First-principles data

LaNbO$_{6}$Pb$_{2}$ (#123) by DFT-PBE (remark: doubtful: it includes the strain energy of another functional's geometry) → formation energy -2.00 eV/atom